Computed values

Si: silicon with 2 C, 1 N and 1 H added, and 1 Si removed, structure f2e098
functional: PBEsol
energy from the start: -3.91 eV